## NiMg2Br6 (C2/m), nanosheet, 1-layer slab
LDA (VWN) results
magnetization M: 0.22 μB per atom

## (10-10)-oriented FeMnSi surface (P-62m), t_film = 5.5 Å
r²SCAN results
magnetization M: 1.83 μB per atom

## (11-20)-oriented Fe surface (P6/mmm), t_film = 5.7 Å
r²SCAN results
magnetization M: 2.87 μB per atom

## Cr2TaS6 (P-31m)
vdW-DF-cx results
magnetization M: 0.56 μB per atom

## AlMn2Si (P4/mmm)
HISS results
magnetization M: 1.52 μB per atom

## Rh2Ge, film, in (100) orientation,, ≈11 Å thick, Rh → Co substitution at the outermost Rh sites
HSEsol results
magnetization M: 0.31 μB per atom

## (001)-oriented AlMo4S8 surface (I-4m2), t_film = 9.7 Å
LDA results
magnetization M: 0.00 μB per atom

## Co2Nb (P63/mmc)
r²SCAN results
magnetization M: 1.28 μB per atom